| Formula | Symmetry | Functional | Result |
|---|---|---|---|
| W<sub>2</sub>SiO<sub>6</sub> | Pnma | r2SCAN+U | elastic shear modulus 62 GPa; modulus of elasticity 161 GPa |
| Li3Bi3Te2O12 | Ia-3d | derived from HSE06, and from the study of self-trapping (r2SCAN, with the carrier's self-interaction removed), with any spin-orbit correction | calculated energy gap, corrected for any spin-orbit coupling, minus the depth of the self-trapped electron state below the CBM 0.87 eV |
| Hf<sub>3</sub>SnN<sub>2</sub> (hafnium tin nitride) | P-6m2 | r²SCAN | calculated band-gap energy 0.0 eV |
| Mn<sub>4</sub>Rh<sub>3</sub>Te<sub>4</sub> (manganese rhodium telluride) | R3m | r²SCAN | elastic shear modulus 28 GPa; modulus of elasticity 75 GPa |
| MgPH | C2 | HSE | valence band complexity factor N<sub>v</sub>*K* from HSE06 3.8; m<sub>h</sub>* in the lightest direction (HSE06) 0.48 m_e; smallest HSE06-calculated vertical energy distance from the hole band to the next band near the VB edge 0.04 eV; assured N<sub>v</sub>*K* for holes (HSE06) 3.8; assured DOS mass m<sub>d</sub>* for holes from HSE06 2.06 m_e |
| Sm<sub>4</sub>(HO<sub>2</sub>)(SeO<sub>4</sub>)<sub>4</sub>(OH)<sub>3</sub> | P1 | r2SCAN+rVV10 | elastic shear modulus 27 GPa; modulus of elasticity 68 GPa |
| CaSc2Te4 | P2/m | r2SCAN+rVV10 | elastic shear modulus 26 GPa; modulus of elasticity 64 GPa |
| Ba<sub>3</sub>MgAu<sub>5</sub> intermetallic | Pmmn | r²SCAN | γ (most stable face and termination) 0.35 J/m²; work function of the most stable termination of the lowest-energy surface 1.94 eV |